Simulation summary

compound	symmetry	case	method	result
Ag8GeS6	Pna21	-	r²SCAN	bulk elastic modulus 50 GPa
Be₃Si₉B₃₆C	R3m, No. 160	-	r²SCAN	optical dielectric constant 8.74; lowest zone-centre optical mode frequency 180 1/cm; maximum phonon frequency ω_max at Γ (with NAC) 1109 1/cm; mean polar phonon frequency 339 1/cm
CeGaSbO₆	P312, No. 149	-	r²SCAN	max. principal κL (300 K, BTE, r2SCAN) 10.56 W m-1 K-1
ordered Hf₀.₅Ti₂.₅N₂	C2/m, No. 12	-	r²SCAN	formation enthalpy -1.61 eV atom⁻¹
In₂SbTe	P4/mmm, No. 123	-	a learned potential, harmonic, on a structure that the potential relaxed and DFT didn't	MLIP-predicted lowest ω_opt(Γ) (< 0 if imaginary) 31 1/cm; ω_max(Γ) (MLIP, no LO-TO splitting) 142 1/cm; lowest vibrational wavenumber among modes that double the unit cell (machine-learned force field, negative when imaginary) 29 1/cm; frequency of the most unstable phonon mode with a machine-learned interatomic potential (negative, or 0 if all modes are stable) 0 1/cm; highest phonon wavenumber calculated with a machine-learning force field 142 1/cm; mean phonon frequency ⟨ω⟩ (MLIP) 88 1/cm
CaPb₃Se₄	Cmmm, No. 65	-	HSEsol	computed band gap Eg 0.82 eV
Nb₂Te₄O₁₃	P-1, No. 2	-	r²SCAN	magnetization M 0.00 μB/atom
HoGeSi	Cmcm	(151) surface	r²SCAN	γ_surf 0.96 J/m²
HgTeSe2	P42/ncm	(102) surface	r2SCAN+rVV10	γ_surf 0.21 J/m²
K₂TiHF₇(1 0 -2) surface	P2₁/m, No. 11	-	r2SCAN+U+rVV10	γ_surf 0.28 J/m²
Zr₄BN₃	Pm-3m, No. 221	-	r²SCAN	ρph(300 K) along the best-conducting direction (r2SCAN) 23.18 micro-ohm cm
Ti₅B₆	Cmmm, No. 65	-	r²SCAN	rigidity modulus 218 GPa; modulus of elasticity 495 GPa